Simulation summary

Crystal; Space group; Functional; Principal EFG component Vzz at the Cr site [×10²¹ V/m²]; η of the EFG at Cr; Size of the Cr NMR quadrupolar coupling CQ [MHz]; Highest pure quadrupole resonance frequency of chromium [MHz]; Principal EFG component Vzz at the S site [×10²¹ V/m²]; η of the EFG at S
CrPd5S; P4/mmm; DFT (r2SCAN); -0.46; 0.00; 1.67; 0.835; 1.48; 0.00